1. Cu5Al3 (Cmmm): PBEsol elastic Debye temperature 432.8 K
2. Ba3GeO5 (P-43m): PBEsol longitudinal speed of sound in a polycrystal 4.457 km/s, transverse speed of sound in a polycrystal 2.093 km/s, elastic Debye temperature 264.0 K
3. BaCaF2 (#12): BLYP volume 27 Å³ per atom
4. YTi2Mn3 (P4/mmm): PBEsol formation energy 0.0 eV per atom
5. CaY2Au3 (#123): PET-MAD-S 1.6 (machine-learned potential) lowest optical phonon at the zone centre (negative if imaginary) 39.06 cm⁻¹
6. W2V2CN3 (#6), on the lattice of Nb2V2CN3: r²SCAN+rVV10 density of states within about 0.2 eV of the Fermi level 0.448 states/eV per atom
7. MgPbF6 (#225): PET-MAD-S 1.6 (machine-learned potential) longitudinal speed of sound in a polycrystal 5.390 km/s, transverse speed of sound in a polycrystal 2.864 km/s, elastic Debye temperature 373.9 K
8. Fr2AsOClF4 (#107): PBEsol elastic constant C44 3.74 GPa, highest zone-centre vibration of the computed cell 859.2 cm⁻¹, Poisson's ratio (Hill average) 0.311, longitudinal speed of sound in a polycrystal 1.973 km/s, transverse speed of sound in a polycrystal 1.032 km/s, elastic Debye temperature 119.7 K